Calculated properties

[DFT-HSE06] monoclinic Ca2NiSn2 in C2/m, neutral missing Ni atom, 30-atom simulation cell, with respect to the elemental phases (remark: doubtful: it includes the strain energy of another functional's geometry): defect formation enthalpy ΔHf = 1.08 eV
[r2SCAN+SOC] trigonal GdAl2Si2 (11-20) in P-3m1, film 6.3 angstroms in thickness: calculated band gap = 0.00 eV
[DFT-r2SCAN] orthorhombic Ta4Co7IrAl4 in Immm, dopants on nearby sites (remark: doubtful): energy of the pair relative to the two isolated defects = 0.024 eV
[r2SCAN+SOC] hexagonal LaPdP (11-20) in P6_3/mmc, film 6.3 angstroms in thickness: EA = 3.36 eV
[DFT-PBEsol] tetragonal Mn2CoZn (110) in P4mm, film 4.0 angstroms in thickness: electron work function = 4.65 eV
[DFT-r2SCAN] Ba2SrMgO in P4/mmm, Ca substituting for Ba, 1 in 12: cell length a = 5.641 Å, c-axis lattice parameter = 5.143 Å, average of the 2 shortest interatomic distances from the doping site = 2.453 Å, per-atom volume change ΔV/V0 = -1.825 %
[PBEsol+SOC] cubic plutonium monoantimonide (001) in Fm-3m, film 15.4 angstroms in thickness: net spin moment = 2.34 μB per atom
[vdW-DF3-opt2] orthorhombic In2AlSb3 (010) in Imm2, film 6.8 angstroms in thickness (remark: doubtful: it includes the strain energy of another functional's geometry): E_surf = 0.53 J/m²
[DFT-PBEsol] orthorhombic RuFeSi (100) in Cmcm, film 5.7 angstroms in thickness: E_surf = 2.72 J/m²
[WC] monoclinic Pb2CdTeSe2 in C2: mean atomic volume = 28.5 Å^3/atom
[r2SCAN+SOC] orthorhombic TaVSi (001) in Pnma, film 15.7 angstroms in thickness (remark: doubtful: it includes the strain energy of another functional's geometry): E_surf = 3.01 J/m²
[PET-MAD-S 1.6 (machine-learned potential)] triclinic Nb3Rh7 in P-1, neutral antisite Nb on the Rh sublattice (site 1 of 4), 30-atom simulation cell, Nb-rich chemical potentials: defect formation enthalpy ΔHf = 0.30 eV
[r2SCAN+SOC] orthorhombic Rb2CdGe in Cmcm, Sn replacing Ge, substituted fraction x = 1/8 (remark: doubtful: it includes the strain energy of another functional's geometry): substitution energy E_sub = -0.32 eV
[DFT-PBEsol] YNiBi in I-4m2, neutral Ni-on-Bi antisite, under +2% of biaxial strain in the (001) plane, 24-atom cell, from the pure elements: defect formation enthalpy ΔHf = 3.48 eV
[DFT-PBEsol] rhombohedral MgScPd4Sn2 (11-20) in R-3m, film 6.8 angstroms in thickness: electron work function = 4.29 eV
[DFT-r2SCAN] monoclinic Ga6N5As in Cm, neutral missing N atom (site 3 of 5), 24-atom simulation cell: average outward relaxation of the first-neighbor shell around the defect = -0.077 Å, maximum host-atom displacement Δr_max = 0.226 Å
[DFT-PBEsol] MgCd4S2Te3 in R3m, (11-20) surface, 6.6 Å film: EA = 3.90 eV
[r2SCAN+rVV10] cubic UNi4Al in F-43m, neutral antisite U on the Ni sublattice, 24-atom simulation cell, with respect to the elemental phases: defect formation enthalpy ΔHf = 1.56 eV
[PBEsol+U] orthorhombic Mg2CdZnO4 in Cmmm (remark: doubtful: it includes the strain energy of another functional's geometry): alloy formation enthalpy from the Cmmm parent compounds Cd3ZnO4 and Mg3ZnO4 = 55.07 meV per atom
[DFT-r2SCAN] bcc tungsten, Bi on a lattice site, substituted fraction x = 1/32: cell length a = 3.183 Å, average of the 8 shortest interatomic distances from the doping site = 2.839 Å, per-atom volume change ΔV/V0 = 1.156 %
[r2SCAN+D3(BJ)] trigonal ScInGaN3 in P3m1, Zr replacing Sc (site 2 of 2), substituted fraction x = 1/6 (remark: doubtful: it includes the strain energy of another functional's geometry): substitution energy E_sub = 1.12 eV
[r2SCAN+rVV10] tetragonal Ca2Pt3NiGe4 in P-4m2, neutral missing Ge atom (site 2 of 3), 30-atom simulation cell: average DOS within approximately ±0.4 eV of the Fermi level = 0.521 states/eV per atom
[DFT-r2SCAN] tetragonal VPtGa (110) in I4mm, film 9.8 angstroms in thickness: mean nearest-neighbour (NN) spacing = 2.558 Å, slab thickness between the outermost nuclei = 8.445 Å, closest atom–atom distance = 2.501 Å
[DFT-HSE06] monoclinic NbCr2S6 in C2/m: calculated band gap = 0.00 eV